compound & case & functional & remark & post-reaction IR intensity summed over their stretching modes, with the field perpendicular to the surface [km/mol] \\
\hline
hydroxylated α-cristobalite SiO$_{2}$(101) (single silanols, 4.9 OH/nm²) & those unreacted O-H bonds that were held in place (2 per cell) around the step O-H* + Hf(OMe)4 → O-Hf(OMe)3* + MeOH, 1.6 nm² cell & finite-field PBEsol & not checked against measurements; the product may have lower forms; each bond is taken as a local mode & 19 \\
(2×1)-reconstructed Ge(100) surface with each dimer capped by one SH and one H and all SH on the same side of the row & those unreacted Ge-H bonds that were held in place (4 per cell) around the step S-H* + SiMe3(NMe2) → S-SiMe3* + HNMe2, 1.3 nm² cell & finite-field PBEsol & not checked against measurements; the product may have lower forms; each bond is taken as a local mode & 36 \\